DFT results

Sr7GeN6 [Pbcn], La on Sr's site, site 8d at 0.2 0.39 0.12, in equilibrium with the phases into which the crystal would decompose | r²SCAN with HSE06 band edges | formation energy with Fermi level in mid gap -0.27 eV
BaMgF₄ (barium magnesium tetrafluoride) [Cmc2₁], point defect Li_Mg | hybrid DFT (HSE06) | transition level above valence band (0/-1) 1.35 eV | transition level below conduction band (0/-1) 7.97 eV
Cu(IO₃)₂ (cupric iodate) [P2₁/m], (001) surface, outermost layer 2 O, subsurface I, from the bulk band edges | hybrid DFT (HSE06) | ionization energy 7.28 eV
w-aluminium nitride, Li_Al-C_N pair | PBE0 (remark: C_N–Li_Al can rearrange into a lower defect) | transition level above valence band (-1/-2) 2.64 eV | transition level above valence band (-2/-3) 4.40 eV
GaMgCe(101̄0) slab [P6̄2m], outermost layer Ce, subsurface Ga | DFT (r2SCAN) | outer atoms move out from slab middle (Ce) -0.13 Å
GaRhBa₂ [R3m] | r²SCAN+rVV10 | calculated layer band gap 0.00 eV
c-elemental silicon, Niᵢ-S_Si pair | hybrid DFT (HSE06) (remark: S_Si–Ni_i(-1) has rearranged away from the named sites) | net spin moment (charge -1) 1 μB
ferroelectric orthorhombic hafnium(IV) oxide, Sr_Hf-Sr_Hf pair | PBE0 (remark: the host may rearrange around Sr_Hf–Sr_Hf(+2); the host may rearrange around Sr_Hf(+1)) | binding energy (positive if they attract) (Sr_Hf(+1) + Sr_Hf(+1) → Sr_Hf–Sr_Hf(+2)) 0.12 eV